According to Boltzmann equation in r²SCAN, Ag$_{2}$CuAsS$_{4}$ (I$\bar{4}$2m, No. 121) (temperature: 300) has a Tr(κ$_{L}$)/3 (r2SCAN, T = 300 K) of 0.68 W/mK, a lowest directional κ$_{L}$ at 300 K (r2SCAN, phonon BTE) of 0.51 W/mK, a r2SCAN Boltzmann-transport lattice thermal conductivity anisotropy (highest/lowest direction) at 300 K of 1.49, a mean fractional phonon linewidth at T = 300 K from r²SCAN Boltzmann transport calculations of 7.90 % and a fractional contribution of intermode tunnelling to κ$_{ph}$ at T = 300 K from the phonon Boltzmann equation in r2SCAN of 26.00 %.